compound & space group & case & functional & remark & formation energy [eV] \\
\hline
GaAu$_{2}$PdSc$_{4}$ & R-3m & neutral antisite palladium on the gold sublattice, supercell size: 32 atoms, reference: pure elements & PBEsol & - & -0.15 \\
Zn$_{6}$S$_{5}$Se & Pm & neutral sulfur-site vacancy (site 4 of 5), supercell size: 24 atoms, reference: pure elements & PBEsol & - & 3.82 \\
Ga$_{4}$Pd$_{2}$RuCa & R-3m & neutral antisite gallium on the palladium sublattice, supercell size: 32 atoms, reference: pure elements & TM & doubtful: it includes the strain energy of another functional's geometry & 0.94 \\
RhIr$_{2}$Cr & I4/mmm & neutral antisite rhodium on the chromium sublattice, supercell size: 32 atoms, reference: pure elements & SevenNet-0 (machine-learned potential) & - & 0.99 \\
Nb2RuSi2 & C2/m & neutral Si vacancy, 30-atom cell, from the pure elements & mBEEF & doubtful: it includes the strain energy of another functional's geometry & 3.79 \\
TaTi$_{4}$N$_{4}$ & I4/m & neutral tantalum-site vacancy, supercell size: 36 atoms, reference: pure elements & LDA & doubtful: it includes the strain energy of another functional's geometry & 2.65 \\
CoMo$_{5}$Nb$_{6}$ & C2/m & neutral molybdenum-site vacancy (site 2 of 3), supercell size: 24 atoms, reference: pure elements & HSE06 & doubtful: it includes the strain energy of another functional's geometry & 3.37 \\
ScMg$_{7}$ & I4/mmm & neutral antisite scandium on the magnesium sublattice (next to 10 Mg and 2 Sc), Mg-rich environment, 72 atoms per supercell & HSE06 & doubtful: it includes the strain energy of another functional's geometry & 0.36 \\
Ni$_{3}$SrSi$_{2}$ & P6$_{3}$/mmc & neutral interstitial boron atom, supercell size: 36 atoms, reference: pure elements & PBEsol & doubtful & 1.43 \\
ordered Hf$_{0.5}$Ti$_{0.5}$O$_{2}$ & Pnc2 & neutral antisite hafnium on the titanium sublattice, supercell size: 24 atoms, reference: pure elements & SCAN & doubtful: it includes the strain energy of another functional's geometry & -1.47 \\
Ga6AlN3P4 & R3m & neutral Al-on-Ga antisite (site 2 of 6), 42-atom cell, from the pure elements & HSE06 & - & -0.41 \\
Ni$_{5}$Co$_{6}$Ir & Cmmm & neutral antisite nickel on the cobalt sublattice (next to 4 Co, 2 Ir and 6 Ni), supercell size: 36 atoms, reference: pure elements & r2SCAN & - & 0.01 \\
ordered Ga$_{0.75}$Al$_{0.25}$P$_{0.75}$Sb$_{0.25}$ & Amm2 & neutral antisite aluminum on the phosphorus sublattice (next to 4 Ga), supercell size: 32 atoms, reference: pure elements & LDA & doubtful: it includes the strain energy of another functional's geometry & 1.97 \\
Rh$_{4}$LaMg & F-43m & neutral lanthanum-site vacancy, supercell size: 24 atoms, reference: pure elements & PBEsol & - & 4.21 \\
In$_{5}$CuS$_{4}$Se$_{4}$ & P-42m & neutral selenium-site vacancy, supercell size: 28 atoms, reference: pure elements & MACE-MPA-0 (machine-learned potential) & - & 1.89 \\
Al$_{3}$Ga$_{4}$As$_{7}$ & Imm2 & neutral aluminum self-interstitial, supercell size: 28 atoms, reference: pure elements & LDA & doubtful: it includes the strain energy of another functional's geometry & 2.80 \\
HfZr2TaSe8 & P2/m & neutral Hf-on-Zr antisite (site 2 of 2), 24-atom cell, from the pure elements & MS0 & doubtful: it includes the strain energy of another functional's geometry & 0.17 \\
MnLi$_{2}$F$_{5}$ & C2/c & neutral lithium self-interstitial, supercell size: 32 atoms, reference: pure elements & HSE06 & - & -3.06 \\
TaNbMoRh & F-43m & neutral Mo-on-Ta antisite, 32-atom cell, from the pure elements & PET-MAD-S 1.6 (machine-learned potential) & - & 0.84 \\
TiWSi$_{3}$C$_{5}$ & P3m1 & neutral carbon-site vacancy (next to 1 Si and 3 Ti), supercell size: 40 atoms, reference: pure elements & PBEsol & - & 1.25 \\
Zr$_{5}$C$_{3}$Sn$_{2}$ & P-1 & neutral zirconium-site vacancy (site 2 of 3), supercell size: 30 atoms, reference: pure elements & HSE06 & doubtful: it includes the strain energy of another functional's geometry & 4.90 \\
Mo3VSe8 & Pmm2 & neutral Mo vacancy (site 3 of 3), 24-atom cell, from the pure elements & LDA & doubtful: it includes the strain energy of another functional's geometry & 5.34 \\
NiRh$_{2}$Mg & I-4m2 & neutral rhodium-site vacancy (site 2 of 2), supercell size: 32 atoms, reference: pure elements & HSE06 & doubtful: it includes the strain energy of another functional's geometry & 1.53 \\
CuIrLa$_{2}$Mg$_{4}$ & Amm2 & neutral magnesium-site vacancy (next to 2 Cu, 1 Ir, 5 La and 4 Mg), supercell size: 24 atoms, reference: pure elements & PBEsol & - & 1.59 \\
cubic double perovskite strontium gallium tantalate & - & neutral strontium-site vacancy, supercell size: 40 atoms, reference: pure elements & r2SCAN & - & 9.62 \\
ZnCu$_{5}$Pt$_{2}$ & Pbam & neutral antisite zinc on the copper sublattice (site 3 of 3), supercell size: 32 atoms, reference: pure elements & MACE-MPA-0 (machine-learned potential) & - & -0.52 \\
Nb3SiN & Cmcm & neutral B interstitial, 30-atom cell, from the pure elements & r2SCAN & - & 2.03 \\
AgCaF$_{3}$ & R3c & neutral calcium-site vacancy, supercell size: 30 atoms, reference: pure elements & r2SCAN+rVV10 & doubtful: it includes the strain energy of another functional's geometry & 10.34 \\
Ni$_{8}$CoFe$_{2}$Mn & P4/mmm & neutral iron-site vacancy, supercell size: 48 atoms, reference: pure elements & r2SCAN+rVV10 & doubtful: it includes the strain energy of another functional's geometry & 2.47 \\
Al$_{5}$In$_{2}$P$_{4}$Sb$_{3}$ & Cm & neutral phosphorus-site vacancy (site 2 of 4), supercell size: 70 atoms, reference: pure elements & LDA & doubtful: it includes the strain energy of another functional's geometry & 3.57 \\
VMoS$_{3}$Se & Pmm2 & neutral antisite molybdenum on the vanadium sublattice (next to 2 S and 4 Se), supercell size: 24 atoms, reference: pure elements & vdW-DF2 & doubtful: it includes the strain energy of another functional's geometry & 0.22 \\
HgSn$_{3}$Pb$_{2}$Te$_{6}$ & P-1 & neutral tellurium-site vacancy (next to 2 Hg, 1 Pb and 3 Sn), supercell size: 36 atoms, reference: pure elements & HSE06 & doubtful: it includes the strain energy of another functional's geometry & 0.43 \\